First-principles data

Crystal, Space group, System, Theory, Remark, Formation energy [eV atom⁻¹], lab value
potassium hexafluoroplatinate(V) (KPtF₆), R3̄m, -, r2SCAN, -, -1.92, -
PtAg5, P-62m, -, r2SCAN, -, -0.01, -
boron subphosphide (B₆P), R3̄m, -, r2SCAN, doubtful: it includes the strain energy of another functional's geometry, -0.32, "formation enthalpy -129.7 kJ/mol, or -0.19204 eV/atom (298 K, from white phosphorus; uncertainty up to 25 kcal/mol; assumed Debye temperature used, vapour equilibrium)"
SiSbTe₃, R3̄, -, rev-vdW-DF2, -, -0.10, -
V₆CuP, P3, -, r2SCAN+rVV10, doubtful: it includes the strain energy of another functional's geometry, -0.33, -
In₂Al₅GaB₂P₁₀, Cm, -, PET-OMat-S (machine-learned potential), -, -0.28, -
Ga₄NAs₂Sb, I4̄2m, -, PBEsol, -, -0.21, -
Cd₄Pt₄SiGe₃, Pm, -, OFR2, doubtful: it includes the strain energy of another functional's geometry, -0.33, -
Zr₁₂Ag₂ZnGa, Fm3̄, -, PBEsol, -, -0.16, -
LiP, P21/c, -, LDA, doubtful: it includes the strain energy of another functional's geometry, -0.57, -
Zr₂ScFe₂Cu, I4mm, -, LDA, doubtful: it includes the strain energy of another functional's geometry, -0.20, -
Cd4AlGa3Bi4Te4, R3m, -, BEEF-vdW, doubtful: it includes the strain energy of another functional's geometry, -0.18, -
VPt₃S₂Se₆, Pm, "free-standing 2D crystal, layer number N = 1", rVV10, -, -0.31, -
Mg₅PdCu₄, P4/mmm, -, r2SCAN, -, -0.19, -
SnPbCd2Br4I4, P-1, -, LDA, doubtful: it includes the strain energy of another functional's geometry, -0.97, -
Ta₅Pt, Cmmm, -, r2SCAN, -, -0.25, -
Ta2VIr3Rh3Co3, P-1, -, r2SCAN, -, -0.42, -
InAlSe2, C2/m, -, HSE06, doubtful: it includes the strain energy of another functional's geometry, -0.76, -
ordered Mg₁.₅Zn₁.₅La, R3m, -, SG4, doubtful: it includes the strain energy of another functional's geometry, -0.25, -
Ti2SnPtSe8, C2/m, -, MACE-MPA-0 (machine-learned potential), doubtful: it includes the strain energy of another functional's geometry, -0.68, -
ordered AlAs₀.₇₅Sb₀.₂₅, Cm, -, OFR2, doubtful: it includes the strain energy of another functional's geometry, -0.43, -
HfSnGeSiO₈, Imm2, -, WC, doubtful: it includes the strain energy of another functional's geometry, -2.31, -
ZnGePAs, Cc, -, r2SCAN, -, -0.26, -
Ta₆Nb₆Pd₃Pt, R3, -, PBEsol, -, -0.24, -
TlInAs₂P₄Se₁₂, P1, -, HSE06, -, -0.18, -
PdAu3Cu2Sn8, Pm, -, r2SCAN+D3(BJ)-ATM, doubtful: it includes the strain energy of another functional's geometry, -0.12, -
Ti₅Zn₂Al, I4/mmm, -, r2SCAN, -, -0.26, -
SnZrBr6, R-3, -, r2SCAN, -, -1.43, -
CaCuBi, Pnma, -, MS1, doubtful: it includes the strain energy of another functional's geometry, -0.50, -
GeC2Sn3Si2, P1, -, HSE06, doubtful: it includes the strain energy of another functional's geometry, 0.47, -
Li₂InSbSe₄, I4̄m2, -, MACE-MPA-0 (machine-learned potential), -, -0.71, -
ScLaSe₃, P2₁/m, -, r2SCAN, -, -2.08, -